Cl as an interstitial at the interface of TiN(001) on Si(001), 1.35×10¹⁴ per cm² by r²SCAN (remark: the Fermi level reaches a band edge; a lone dopant may differ; an idealized interface; this method failed its lab check) => Schottky barrier height change for electrons relative to the clean interface 0.24 eV
Zn-for-Ga substitution at the TiN(111)/GaN(10-10) interface, 3.03·10¹⁴ at./cm² by HSE06 (remark: a lone dopant may differ; an idealized interface; the same calculation in r2SCAN failed its lab check on Si and Ge) => Schottky barrier height change for electrons relative to the clean interface 0.73 eV
interfacial tin impurity on silicon lattice sites, TiSi(010) on Si(110), 1.59·10¹⁴ at./cm² by r²SCAN (remark: an idealized interface; this method failed its lab check) => Schottky barrier height change for electrons relative to the clean interface 0.06 eV
interfacial selenium impurity on silicon lattice sites, NiSi(100) on Si(111), 0.65·10¹⁴ at./cm² by r²SCAN (remark: an idealized interface; this method failed its lab check) => Schottky barrier height change for electrons relative to the clean interface 0.02 eV
interfacial Se occupying the P site at the Au(001)/InP(001) contact, 0.72·10¹⁴ at./cm² by r²SCAN (remark: the Fermi level reaches a band edge; an idealized interface; this method failed its lab check on Si and Ge) => Schottky barrier height change for electrons relative to the clean interface -0.16 eV
interfacial indium impurity on silicon lattice sites, Ti5Si3(0001) on Si(111), 0.65·10¹⁴ at./cm² by r²SCAN (remark: another sort of site lies lower; an idealized interface; this method failed its lab check) => Schottky barrier height change for electrons relative to the clean interface -0.01 eV
Ga occupying the Si site at the junction of C49 TiSi2(021) with Si(110), 0.6·10¹⁴ at./cm² by r²SCAN (remark: an idealized interface; this method failed its lab check) => Schottky barrier height change for electrons relative to the clean interface 0.06 eV
Se in place of Ge at the interface of NiGe(212) on Ge(001), 1.55×10¹⁴ per cm² by HSE06 (remark: a coarse k-mesh; an idealized interface; the same calculation in r2SCAN failed its lab check) => Schottky barrier height change for electrons relative to the clean interface -0.26 eV
Sb substituting for Si at the C54-TiSi2(311)/Si(111) interface, 0.43·10¹⁴ at./cm² by r²SCAN (remark: an idealized interface; this method failed its lab check) => Schottky barrier height change for electrons relative to the clean interface -0.03 eV
interfacial carbon impurity on silicon lattice sites, TiSi(001) on Si(111), 1.95·10¹⁴ at./cm² by HSE06 (remark: another sort of site lies lower; a lone dopant may differ; an idealized interface; the same calculation in r2SCAN failed its lab check) => Schottky barrier height change for electrons relative to the clean interface 0.00 eV
As_Si at the B-type CoSi2/Si(111) interface, 1.95·10¹⁴ at./cm² by HSE06 (remark: an idealized interface; the same calculation in r2SCAN failed its lab check) => Schottky barrier height change for electrons relative to the clean interface -0.31 eV
Bi substituting for Si at the C54-TiSi2(311)/Si(111) interface, 0.43·10¹⁴ at./cm² by r²SCAN (remark: an idealized interface; this method failed its lab check) => Schottky barrier height change for electrons relative to the clean interface -0.02 eV